formula, symmetry, system, method, remark, surface energy [J/m2], experiment
GaAl2As3, Imm2, "(010) slab, 12.2 Å thick film", PBE, -, 0.73, -
CuSe2, Pnnm, "(100) surface, 12.5 Å film", PBEsol, -, 0.53, -
corundum-type titanium sesquioxide, -, "(0001) slab, 9.3 Å thick film", PBEsol, doubtful: it includes the strain energy of another functional's geometry, 1.78, -
zinc-blende cadmium(II) sulfide, -, "(110) slab, 10.3 Å thick film", LDA, doubtful: it includes the strain energy of another functional's geometry, 0.53, -
CsHClF, Ima2, "(010) slab, 6.9 Å thick film", LAK, doubtful: it includes the strain energy of another functional's geometry, 0.18, -
Fe3Co2Ni, Cmmm, "(100) slab, 3.9 Å thick film", EAM (force field), -, 1.69, -
strontium nitride iodide, R-3m, "(11-20) slab, 7.9 Å thick film", CHGNet 0.3.0 (machine-learned potential), -, 0.32, -
PtPd5Si3, Amm2, "(010) slab, 16.7 Å thick film", MACE-MPA-0 (machine-learned potential), -, 1.42, -
Ti2HfCN2, Immm, "(010) slab, 4.4 Å thick film", PBEsol, -, 1.72, -
chalcopyrite zinc tin antimonide, -, "(110) slab, 4.5 Å thick film", PET-OMat-S+D3(BJ) (machine-learned potential), -, 0.56, -
disilicon dinitride oxide, Cmc2_1, "(010) slab, 11.0 Å thick film", PBEsol, doubtful: it includes the strain energy of another functional's geometry, 2.17, -
CoCu, P-6m2, "(11-20) slab, 6.2 Å thick film", PET-OMat-S (machine-learned potential), -, 1.97, -
L10 iron palladium, -, "(110) slab, 15.3 Å thick film", MACE-MPA-0 (machine-learned potential), -, 1.73, -
antifluorite Mg2Ge, Fm-3m, "(111) surface, 7.4 Å film", PW91, doubtful: it includes the strain energy of another functional's geometry, 0.57, -
TiPdSi2, P2_1/m, "(010) slab, 7.0 Å thick film", PBEsol, -, 1.58, -
aluminum diboride, P6/mmm, "(11-20) slab, 10.5 Å thick film", LDA, doubtful: it includes the strain energy of another functional's geometry, 2.47, -
epsilon-FeSi-type nickel monosilicide, -, "(001) slab, 4.5 Å thick film", CHGNet 0.3.0 (machine-learned potential), -, 0.71, -
Sn3SeTe2, P-3m1, "(10-10) slab, 11.3 Å thick film", PBE, doubtful: it includes the strain energy of another functional's geometry, 0.28, -
InBAlAs3, Imm2, "(100) slab, 3.8 Å thick film", r2SCAN, -, 0.52, -
HfTiNbN3, I4mm, "(110) slab, 8.7 Å thick film", PBE, doubtful: it includes the strain energy of another functional's geometry, 1.28, -
Cu3Al, Pmmn, "(100) slab, 4.2 Å thick film", PBE, -, 1.25, -
LaBi3, Pm-3m, "(111) slab, 5.8 Å thick film", PBE, -, 0.44, -
akimotoite (magnesium metasilicate), R-3, "(0001) slab, 4.6 Å thick film", PBE, -, 1.03, -
TiTa3NbC5, Imm2, "(010) surface, 4.4 Å film", PET-OMat-S (machine-learned potential), -, 1.51, -
titania, Pnma, "(001) slab, 18.1 Å thick film", PBE, -, 0.73, "TiO2 (rutile, P42/mnm): mean surface energy 2.2 J/m² (anhydrous surface)"
fluorite-type Al2Cu, Fm-3m, "(111) surface, 6.6 Å film", WC, doubtful: it includes the strain energy of another functional's geometry, 1.38, -
Ta2BP, R-3m, "(11-20) slab, 10.0 Å thick film", PBE, doubtful: it includes the strain energy of another functional's geometry, 2.39, -
NbW2, Fmmm, "(100) surface, 6.4 Å film", SevenNet-0 (machine-learned potential), -, 3.66, -
C54 titanium disilicide, -, "(001) slab, 6.4 Å thick film", SevenNet-0 (machine-learned potential), -, 1.33, -
Li5Al4, P-3m1, "(11-20) slab, 6.7 Å thick film", PBE+D3(BJ), doubtful: it includes the strain energy of another functional's geometry, 1.13, -
InGaAlSb3, Cm, "(010) slab, 6.6 Å thick film", MACE-MPA-0 (machine-learned potential), -, 0.40, -
KYS2, R-3m, "(11-20) slab, 8.1 Å thick film", PET-MAD-S 1.6 (machine-learned potential), -, 0.77, -